Computed values

r2SCAN meta-GGA predicts that SrMg3PbN4 (Cm) (+1.5% uniaxial strain along [001]) has a cell volume per atom of 14.8 Å³ per atom.